{"compound": "8H-silicon carbide", "space_group": "P6_3mc, No. 186", "system": "Pd_{Si} center (site 1 of 4), 12.5% Pd doping", "method": "HSE06", "remark": "doubtful", "net magnetic moment of the simulation cell (spin only) [μ_B]": 0.082}
{"compound": "LiNbO3-type magnesium metatitanate", "space_group": "R3c, No. 161", "system": "In_{Mg} center, 1 of 8 replaced", "method": "r2SCAN", "net magnetic moment of the simulation cell (spin only) [μ_B]": 1, "highest spin moment of any atom [μ_B]": 0.141}
{"compound": "Zn3CdS3Te", "space_group": "Cm, No. 8", "system": "P_{S} center (site 3 of 3), 1 of 12 replaced", "method": "PBEsol", "remark": "doubtful", "net magnetic moment of the simulation cell (spin only) [μ_B]": 0.111, "highest spin moment of any atom [μ_B]": 0.061}
{"compound": "Co2Ge3O8", "space_group": "C2/m", "system": "Sb substituting for Ge (site 2 of 2), 1 in 6", "method": "optPBE-vdW", "net magnetic moment of the simulation cell (spin only) [μ_B]": 11.03, "highest spin moment of any atom [μ_B]": 2.465}
{"compound": "zinc telluride", "space_group": "P6_422, No. 181", "system": "Mo_{Zn} center, 1 of 12 replaced", "method": "r2SCAN", "net magnetic moment of the simulation cell (spin only) [μ_B]": 2, "highest spin moment of any atom [μ_B]": 1.737}
{"compound": "NbTaK2O6", "space_group": "Cm, No. 8", "system": "Hf_{Ta} center, 1 of 4 replaced", "method": "HSE06", "remark": "doubtful", "net magnetic moment of the simulation cell (spin only) [μ_B]": 0.999}
{"compound": "wurtzite-derived beryllium silicon nitride", "system": "Ir_{Be} center, 1 of 8 replaced", "method": "r2SCAN", "net magnetic moment of the simulation cell (spin only) [μ_B]": 3, "highest spin moment of any atom [μ_B]": 1.374}
{"compound": "SnMn2F6", "space_group": "P-31m, No. 162", "system": "neutral V_{F} center, periodic cell with 27 atoms", "method": "PBEsol", "net magnetic moment of the simulation cell (spin only) [μ_B]": 29, "highest spin moment of any atom [μ_B]": 4.322}
{"compound": "InCs2F5", "space_group": "P4/mmm, No. 123", "system": "neutral V_{F} center (5-fold site), periodic cell with 32 atoms", "method": "r²SCAN+rVV10", "net magnetic moment of the simulation cell (spin only) [μ_B]": 1, "highest spin moment of any atom [μ_B]": 0.136}
{"compound": "WCa2O5", "space_group": "C2, No. 5", "system": "Ag_{Ca} center, 1 of 8 replaced", "method": "r²SCAN+D3(BJ)-ATM", "net magnetic moment of the simulation cell (spin only) [μ_B]": 1, "highest spin moment of any atom [μ_B]": 0.420}
{"compound": "FrCuCl3", "space_group": "C2/c", "system": "neutral Fr vacancy, 30-atom cell", "method": "r²SCAN+rVV10", "net magnetic moment of the simulation cell (spin only) [μ_B]": 7, "highest spin moment of any atom [μ_B]": 0.670}
{"compound": "Cd3MgTe4", "space_group": "Pmm2, No. 25", "system": "Mn_{Cd} center (site 1 of 2), 1 of 12 replaced", "method": "LDA", "net magnetic moment of the simulation cell (spin only) [μ_B]": 5, "highest spin moment of any atom [μ_B]": 4.570}